{"compound": "low-density a-InGaZnO4 (ρ = 5.24 g/cm³)", "system": "O atom (neighbours In at 2.06 Å (which has 5 O), In at 2.06 Å (6 O), In at 2.14 Å (5 O), In at 2.64 Å (6 O)), defect-free quenched configuration #3", "method": "r²SCAN", "remark": "not checked against measurements; a learned potential made the glass", "initial-state contribution to the O 1s binding energy shift from the average over O atoms in the defect-free film [eV]": -0.07}
{"compound": "cubic tantalum monocarbide", "space_group": "Fm-3m", "system": "Mn in solid solution, chemical potentials bounded by the elemental phases or spontaneous vacancy formation, competing compounds not considered", "method": "optB86b-vdW on r2SCAN geometries", "remark": "not checked against measurements", "equilibrium activation energy for diffusion by the interstitial mechanism, relative to its most stable site (Ta-rich limit) [eV]": 5.91, "equilibrium activation energy for diffusion by the interstitial mechanism, relative to its most stable site (C-rich limit) [eV]": 6.50}
{"compound": "Ge", "space_group": "Fd-3m", "system": "in shear on (111) along [-1-12], other stresses relaxed", "method": "r²SCAN", "remark": "past the first instability in r2SCAN", "elastic strain energy per atom at a shear strain of 24.5% [meV per atom]": 200.4, "elastic strain energy per atom at a shear strain of 26.2% [meV per atom]": 224.6, "elastic strain energy per atom at a shear strain of 28% [meV per atom]": 248.2}
{"compound": "bare Cu(100)", "system": "ordered monolayer of the thiol C11H24OS (R-SH → RS* + ½ H2, R = 11-hydroxyundecyl), 5.26 molecules per nm², 2 per cell", "method": "optB88-vdW on rev-vdW-DF2 geometries", "remark": "not checked against measurements; without the metal adatoms that real thiolates bind", "energy of reaction per attached molecule starting from the unfunctionalised substrate and the gas (negative if downhill) [eV]": -2.73}
{"compound": "OH-terminated amorphous SiO2 (4.1 OH nm⁻²)", "system": "reaction O-H* + SiMe3(OMe) → O-SiMe3* + MeOH (SiMe3(OMe) = methoxytrimethylsilane), 1.45 nm² supercell, gas pressure 10 Pa", "method": "transition-state theory on HSE06-D3(BJ)//r2SCAN+rVV10", "remark": "r2SCAN+rVV10 missed its lab check on sticking probabilities; one patch of a glass that a learned potential made; the slab has a lower form", "log10 of the net rate per site in s⁻¹ at 150 °C, ignoring competing reactions": -8.8, "log10 of the net rate per site in s⁻¹ at 250 °C, ignoring competing reactions": -7.6, "log10 of the net rate per site in s⁻¹ at 350 °C, ignoring competing reactions": -6.8, "log10 of the net rate per site in s⁻¹ at 450 °C, ignoring competing reactions": -6.2}
{"compound": "Br/Al(111) with 10.9 Br atoms nm⁻² adsorbed on the originally clean surface", "system": "reaction 1/2 Br2(g) → Br(surface), 0.83 nm² surface cell", "method": "r2SCAN+rVV10", "remark": "this method missed its lab check; a rebuilt layer, which a real surface needn't reach", "mean energy change of the reaction on going from zero to this coverage [eV]": -1.91, "average reaction energy from 7.3 per nm² to this coverage [eV]": -1.93}
{"compound": "unsupported (001) nanosheet comprising 4 cationic layers of orthorhombic Pca21-HfO2", "system": "polar direction c, 26 Å² surface cell with 1 H⁺ attached to the negative face and 1 OH⁻ to the positive face", "method": "r2SCAN+rVV10", "remark": "not checked against measurements; sensitive to the arrangement of H", "ΔE_vac (P+ surface minus P− surface) [eV]": -0.03}
{"compound": "isolated neutral Sc–Y diatomic system", "system": "lowest state found, E(AB) − E(A) − E(B)", "method": "scalar-relativistic CCSD(T)", "remark": "not checked against measurements", "pair interaction energy at an interatomic distance of 0.9 Å [eV]": 202.8, "pair interaction energy at an interatomic distance of 1 Å [eV]": 131.9, "pair interaction energy at an interatomic distance of 1.1 Å [eV]": 86.87, "pair interaction energy at an interatomic distance of 1.2 Å [eV]": 57.66, "pair interaction energy at an interatomic distance of 1.3 Å [eV]": 38.67, "pair interaction energy at an interatomic distance of 1.4 Å [eV]": 25.95}
{"compound": "bcc molybdenum", "system": "r2SCAN lattice parameters and atomic positions", "method": "r2SCAN + spin-orbit coupling", "specific Sharvin conductance, (001) plane [×10¹⁵ S/m²]": 1.21, "specific Sharvin conductance, (110) plane [×10¹⁵ S/m²]": 1.14, "specific Sharvin conductance, (111) plane [×10¹⁵ S/m²]": 1.19}
{"compound": "otherwise hydrogen-covered silicon (110) face", "system": "band of the Si-Si stretch of SiH2 bonded to two Si (mixed with the Si-Si stretch of SiH3 bonded to Si; motion of the slab's own bonds; one mode per cell) at the reacting site before the step Si2H5* → SiH* + SiH4(g) (at two bonded surface atoms (Si-Si2H5 and Si-H)), cell area 1.3 nm²", "method": "rev-vdW-DF2", "remark": "not checked against measurements; less sure, as it couples to atoms that were held", "absolute IR intensity A per cell (E-field perpendicular to the surface) [km/mol]": 0.0}
{"compound": "gas-phase reaction GeH3(NHtBu) → GeH3 + NHtBu", "method": "r2SCAN-D4//PBE0-D3(BJ)", "remark": "not checked against measurements", "BDE_298 [kJ mol⁻¹]": 296.8}
{"compound": "isolated W adatom on W(110) with in-surface Cu at a concentration of 1/4 ML", "method": "RPBE", "remark": "not checked against measurements; the added element's arrangement is assumed", "lowest hopping diffusion barrier [eV]": 1.286, "barrier for replacement of a surface-layer atom by the adatom (exchange process) [eV]": 0.946}
{"compound": "cubic Al2Y", "space_group": "Fd-3m", "system": "vacant Y site", "method": "r2SCAN + defect scattering theory", "remark": "not checked against measurements", "residual resistivity per atomic percent in the dilute limit [μΩ cm per at.%]": 40.7}
{"compound": "triclinic ordered Hf0.5Zr0.5O2", "space_group": "P-1", "system": "Zn interstitial, alloy with an ordered atomic arrangement", "method": "DD-RSH-CAM", "remark": "a further charge may be stable; a lower state may be missing; this method missed its lab check", "highest thermodynamically stable charge state [e]": 2, "lowest stable net charge [e]": 0.00}
{"compound": "As in place of one N atom 0.8 Å below the N-terminated ε-TaN(10-11) surface", "system": "As relaxes off the site", "method": "r2SCAN+rVV10 on rescaled rev-vdW-DF2 geometries", "remark": "the same calculation in rev-vdW-DF2 missed its lab check on pure metals", "substitution energy (As taken from gaseous AsH3 minus 3/2 H2, N returned to gaseous NH3 minus 3/2 H2) [eV]": 0.11, "energy of the impurity at this site relative to the same kind of site 4.8 Å deep (negative means more stable here) [eV]": -4.72}
{"compound": "clean Ru(0001)", "system": "reaction [C5H6O2]H* + Hf(OtBu)4 → [C5H6O2]Hf(OtBu)3* + tBuOH (Hf(OtBu)4 = tetrakis(tert-butoxo)hafnium) at a full inhibitor layer of acetylacetone (enol) (bound by Hacac → C5H7O2* + ½ H2; 2.5 per nm²), less one molecule per cell,, 1.57 nm² supercell", "method": "r2SCAN+rVV10", "remark": "an unconfirmed saddle", "QTAIM charge of the reacting H atom at the transition state [e]": 0.66, "QTAIM charge of the reacting Hf atom at the transition state [e]": 2.64}
{"compound": "bare Cu(111) versus methylated amorphous SiO2 (a model of SiOCH), with 2.8 Si-CH3 and 1.4 OH per nm²", "system": "initial uptake of bis(ethylcyclopentadienyl)ruthenium after the inhibitor 2,2,6,6-tetramethyl-3,5-heptanedione (enol) (100 Pa; a full layer wherever it stays), precursor at 10 Pa", "method": "transition-state theory on r2SCAN+rVV10 (no better than guessing on published processes)", "remark": "this method missed its lab check on sticking probabilities; first steps on ideal surfaces, not a film's selectivity; one patch of a glass that a learned potential made; the slab may have a lower form; this approach missed its lab check on selectivity; uptake on Cu(111) may be too high; uptake on SiOCH may be too high", "log10 of the uptake rate ratio of Cu(111) to SiOCH at 250 °C": 8.5, "log10 of the uptake rate ratio of Cu(111) to SiOCH at 350 °C": 6.4}
{"compound": "wurtzite gallium(III) nitride", "space_group": "P63mc", "system": "F interstitial, charge 0, spin 1/2, about Cs symmetry, nucleus: N with 4 Ga at 1.93 to 1.97 Å, 2.72 Å from the atom with the most spin", "method": "HSE", "remark": "this charge is never the stable one", "l = 1 component of the spin population in the atom's PAW sphere [electrons]": 0.057}
{"compound": "aqueous cleavage of the Si-N bond of Si(OSi(OH)3)(OH)2-NHSiH3 (a cluster model of nitride with silica on it) by HF2⁻", "system": "associative pathway, 3 additional explicit waters, etchant concentration 1 mol/L", "method": "ωB97M-V/SMD//B3LYP-D4", "remark": "this method missed its lab check; ωB97M-V's Si-N barriers are far below those from measured etch rates", "activation free energy at 25 °C (largest rise from the reactants or any earlier minimum) [kJ mol⁻¹]": 39.5, "log10 k (Eyring, per bond, k in s⁻¹, 25 °C, 1 M etchant)": 5.9, "common logarithm of the per-bond second-order rate constant k2 in L mol⁻¹ s⁻¹ (Eyring theory, 25 °C, infinite dilution)": 5.9}
{"compound": "gaseous In(C5Me5)Me", "system": "name: methyl(pentamethylcyclopentadienyl)indium", "method": "ωB97X-D3(BJ)", "ZPE [eV]": 6.990}
{"compound": "isolated slab with 6 metal-atom layers built from bulk antipolar Pbca ZrO2 in the (100) orientation", "system": "top and bottom surfaces each with 1 O swapped for as many NH per 27 Å², Miller indices of the 10.1 × 5.3 × 5.1 Å cell", "method": "one-shot HSE06 on r2SCAN+rVV10 orbitals and geometries", "remark": "not checked against measurements; sensitive to the arrangement of H", "ionization energy shift with respect to the bare film (referenced to the bulk band edge, average of both faces) [eV]": -0.83}
{"compound": "AlN", "space_group": "P63mc", "system": "ordered alloy with Mn on 1 of 8 Al sites, wurtzite structure, neutral Al7MnN8 cell of symmetry P3m1, in tension along [0001], other stresses relaxed", "method": "r²SCAN", "[2-1-10] lateral strain at a longitudinal tensile strain of 15% [%]": -2.1, "[2-1-10] lateral strain at a longitudinal tensile strain of 16.2% [%]": -2.1, "[2-1-10] lateral strain at a longitudinal tensile strain of 16.7% [%]": -2.0, "[2-1-10] lateral strain at a longitudinal tensile strain of 17.5% [%]": -2.0}
{"compound": "one additional O atom incorporated in an amorphous Ti42Si8N50 matrix", "system": "in one cell, at the most stable site, with nearby atoms Si 1.66, Ti 1.91, Ti 2.32 Å away", "method": "r²SCAN", "remark": "a learned potential made the glass", "ν_min of the three O modes (host fixed) [cm⁻¹]": 258, "frequency of the second-lowest of the three oxygen vibrational modes with the host held fixed [cm⁻¹]": 482, "ω_max of the three O vibrational modes in the frozen-host approximation [cm⁻¹]": 749}
{"compound": "Hf0.5Zr0.5O2:Mg (3.12 cat%) in the monoclinic P21/c phase with compensating V_O on 1.56% of sites", "system": "zero stress, one Zr16Hf15MgO63 special quasirandom structure (SQS)", "method": "r2SCAN+rVV10", "direction-averaged clamped-strain static permittivity": 18.2, "lowest principal clamped static permittivity ε^S": 15.1, "intermediate principal component of the static permittivity tensor (clamped)": 19.0, "largest eigenvalue of the static dielectric tensor at fixed strain": 20.5}